DFT results

formula  case  functional  remark  result
fluorinated monoclinic HfO2(-111), with 18.3 F per nm²  etch step *HfF5 + *O + HF(g) + H2O(g) → *HfF5-F + *O-H + H2O(g) (HF splitting its H-F bond over HfF5 and O, with H2O as the proton's relay), 1.31 nm² cell  HSE06-D3(BJ)//r²SCAN+rVV10  not checked against measurements; a barrierless path may exist; a higher saddle may lie on the way; other bonds change too; the product isn't quite the equation's; the saddle covers only a later part of the step; the saddle covers only part of the step; the saddle may be that of another motion; the surface is metastable, as it has a lower form  backward barrier from the adsorbed product state 0.01 eV
Si(111) terminated with one H per outermost Si atom  etch step (*Si)GeCl3 + Cl(g) → *Si• + GeCl4(g) (Cl• breaking the last Ge-Si back bond, from the Ge side), A = 1.15 nm² per surface cell  rev-vdW-DF2//r²SCAN+rVV10  r2SCAN+rVV10 missed its lab check on barriers; its electronic state is in doubt; semilocal DFT tends to lower or remove radicals' barriers; the saddle covers only a later part of the step; the saddle covers only part of the step  backward barrier from the adsorbed product state 0.37 eV
pristine In–O bond near the a-SiO₂/a-InGaZnO₄ interface (structural model 2)  0.4 Å into the amorphous SiO2 from interface 1, total charge 0, reaction: In-O + HF → In-F + H-O  r²SCAN+rVV10  one path at one site in one model; the bonds that change differ from those named; the end is hardly a minimum; not checked against measurements  reverse barrier 0.00 eV; total-energy change from initial to final state 1.20 eV
V_N near the Al₂O₃/GaN(0001) interface  6.2 Å into the GaN from interface 2, the N face, (000-1), of GaN against Al2O3, total charge +2, reaction: H in the N vacancy → the vacancy + H on a nearby anion  HISS  one path at one site in one model; the products have a lower arrangement; not checked against measurements  reverse barrier 1.08 eV; total-energy change from initial to final state 1.49 eV
(101) surface of α-cristobalite SiO₂ with a single-silanol density of 4.9 nm⁻²  etch step (*O)3Zr(OH) + HF(g) → (*O)3ZrF + H2O(g) (HF replacing OH; Zr in place of the reacting Si atom), 1.63 nm² slab model  HSE06-D3(BJ)//r²SCAN+rVV10  r2SCAN+rVV10 missed its lab check on barriers; a barrierless path may exist; a higher saddle may lie on the way; the saddle covers only a later part of the step; the saddle covers only part of the step  backward barrier from the surface-bound products 0.05 eV
Si dangling bond with mixed Ge/O/Si backbonding near the interface of a HfO₂/SiO₂ stack on Si₀.₇₅Ge₀.₂₅(001) pseudomorphic to Si  0.6 Å into the Si0.75Ge0.25 from interface 1, the upper (001) face of Si0.75Ge0.25 against SiO2, total charge 0, reaction: Si-H + NH3 → Si-NH2 + H2  hybrid DFT (HSE06)  one path at one site in one model; an end point may not be fully relaxed; more than one step, with one saddle converged; the path dips below its end; the products have a lower arrangement; not checked against measurements  reverse barrier 1.04 eV
a Ga dangling bond (backed by three As) near the interface of HfO2 on GaAs(110)  1.0 Å into the GaAs from interface 1, the upper (110) face of GaAs against HfO2, total charge 0, reaction: Ga• + H2 → Ga-H + H  LC-ωPBE  one path at one site in one model; the H2 is bound to the site; the released atom ends up bonded, not free; an end point may not be fully relaxed; the products have a lower arrangement; not checked against measurements  reverse barrier 0.53 eV; total-energy change from initial to final state 0.22 eV
hydroxyl-terminated α-Al₂O₃(0001), 15.3 bridging OH per nm²  reaction O-H* + Si2Cl6 → O-Si(SiCl3)Cl2* + HCl (first ligand exchange; SiCl3 = trichlorosilyl), lateral cell area of 1.37 nm²  ωB97M-V//r²SCAN+rVV10  r2SCAN+rVV10 missed its lab check on barriers; other bonds change too  backward barrier from the adsorbed products 1.40 eV